Calculations on sulfur-site chlorine (site 2 of 4) in monoclinic VSn2NbS8 (P2/m) (1 in every 16 substituted) with HISS yield a total spin moment per cell of 5 μ_B and a maximum spin magnetic moment on a single atom of 1.842 μ_B.
With DFT (PBEsol), we obtain for tetragonal CeRh2Ge2 (100) (I4/mmm) (8.2 Å thin film) a net spin moment of 0.11 μB per atom.
With r2SCAN meta-GGA, we obtain for thallium-site cadmium (12-fold site) in monoclinic AgTl3Te2 (P21/c) (1 in every 12 substituted) a lattice constant a of 11.24 Å, a unit-cell parameter b of 7.552 Å, a lattice parameter c of 9.990 Å, an average nearest-neighbor distance at the 12-coordinate dopant site of 3.580 Å and a lattice volume change on a per-atom basis of -0.562 %.
Calculations on ScFe4Si2 (P42/mnm) with HISS yield a net spin moment of 1.47 μB per atom.
With DFT (PBEsol), we obtain for tetragonal Pt3Ni (100) (I4/mmm) (3.8 Å thin film) a net spin moment of 0.38 μB per atom.
With DFT (PBEsol), we obtain for titanium-site iron in tetragonal Ti2C (I41/amd) (1 in every 16 substituted) a substitution energy E_sub of 1.74 eV.
Calculations on tetragonal CaCo2BP (100) (I4mm) (5.4 Å thin film) with HSE12s yield a vacuum work function of 4.02 eV.
With PBEsol+SOC, we obtain for trigonal Sm2O3 (0001) (P-3m1) (5.8 Å thin film) a density of states within about 0.2 eV of the Fermi energy of 2.960 states/eV per atom, a maximum spin magnetic moment on a single atom of 4.997 μ_B and a highest atom-resolved orbital moment mL in absolute value of 1.908 μ_B.